Simulation summary

Q: What does r2SCAN+U give for FeScO3 (Pnma)?
A: The theoretical least direct gap is 2.60 eV.

Task: estimate the r2SCAN+rVV10 shifted to the HSE06 gap result for C9H7FO2S (P-1).
Answer: refractive index at 589 nm (at 26° from b) 1.55, refractive index at 589 nm (at 58° from c) 1.79 and refractive index at 589 nm (at 34° from c) 2.00